DFT results

r2SCAN predicts that P in place of Ge at the interface of Al(001) on Ge(001) (1.55×10¹⁴ per cm²) (remark: the reference site may not be converged; an idealized interface; this method failed its lab check) has an E(impurity at interface) − E(impurity in bulk Ge) of -0.89 eV.
r2SCAN+rVV10 predicts that gold(111)/orthorhombic perovskite-structured sodium tantalate (001) (remark: this method failed a lab check: a work of adhesion's change between two substrates) has a work of separation of 0.61 J/m², a metal–substrate work of adhesion W_a (not exceeding 2σ_metal) of 0.61 J/m² and a wetting angle of 120 degrees.
r2SCAN+rVV10 gives a vertical HfSSe/WSSe heterostructure of monolayers an E_bind of 15.87 meV Å⁻², an interlayer spacing of 3.522 angstrom and an interface dipole of 0.073 eV.
r2SCAN+rVV10 predicts that Hf₃Ge₂(100) [P4/mbm] on top of rubidium bromide (110) [Fm3̄m] has a closest atomic contact across the interface of 2.71 angstrom and an interface dipole of 1.71 eV.